Computed values

Formula & Space group & System & Functional & γ$_{avg}$ [J/m²] & Mean tensile surface stress τ (in-plane average) [N/m] \\
\hline
ScZrCo2Al & Imm2 & (001) surface, ending in Sc over Co2Al and, on the other side, ending in Zr over Co2Al & r2SCAN & 1.92 & 3.2 \\